Simulation summary

## Fe(110) on In2O3(0001) (corundum structure)
r2SCAN+rVV10 with HSE06 band edges results
electron barrier: -0.670 eV

## VS₂/WSSe monolayer (Se side down) junction
r2SCAN+rVV10 with HSE06 band edges results
remark: this method failed a lab check: a barrier's change between two contacts, against spectra
electron barrier: 1.91 eV
hole barrier: 0.0248 eV

## P6₃/mmc Ti (0001)/R3̄m NiCl₂ (0001)
r2SCAN+rVV10 with HSE06 band edges results
remark: this method failed a lab check: a barrier's change between two metals on one substrate
electron barrier: 1.17 eV
hole barrier: 3.06 eV

## cubic N₈ScZr₆ (Fm3̄m)
r²SCAN results
density: 6.25 g/cm³
energy above competing phases: 28 meV/atom
cohesive energy: 6.99 eV/atom
states at Fermi level: 0.16 per eV per atom

## Pm3̄m BaMoO₃ (100) on Fm3̄m NaCl (100)
r2SCAN+rVV10 results
shortest distance across: 2.53 Å
interface dipole: -0.0239 eV

## Fm3̄m BaF₂ (110) on Pbcn MgTe₂O₅ (001)
r2SCAN+rVV10 results
work of separation: 0.421 J/m²
shortest distance across: 2.37 Å
interface dipole: -0.338 eV

## Si0.75Ge0.25/Si0.375Ge0.625 on Si0.75Ge0.25(001)
HSE06 with spin–orbit coupling results
electron barrier from the first layer into the second: 0.183 eV
hole barrier from the first layer into the second: -0.389 eV
computed first layer's gap: 1.02 eV
computed second layer's gap: 0.814 eV

## Cm AlGa₃N₄ (010) [wurtzite (11-20)] on 4H SiC (112̄0)
r2SCAN+rVV10 results
work of separation: 4.74 J/m²
shortest distance across: 1.79 Å
interface dipole: -1.29 eV

## cubic Ba₇O₂₄Pb₄SrTi₄ (P4̄3m), partner: Ag(001)
r²SCAN results
work of adhesion to Ag(001) by r2SCAN: 1.15 J/m²
wetting ratio with Ag(001) by r2SCAN: 0.58

## Cmcm CaSO₄ (001) on F4̄3m SiGe (110)
r2SCAN+rVV10 results
work of separation: 0.181 J/m²
shortest distance across: 1.96 Å
interface dipole: -0.720 eV

## Fm3̄m BaF₂ (110) on Fm3̄m RbH (110), fit 3
r2SCAN+rVV10 results
work of separation: 0.679 J/m²
shortest distance across: 2.66 Å
interface dipole: -0.171 eV

## tetragonal CsN₃Zr₂ (I4/mmm)
r²SCAN results
magnetic moment: 0.0 μB/atom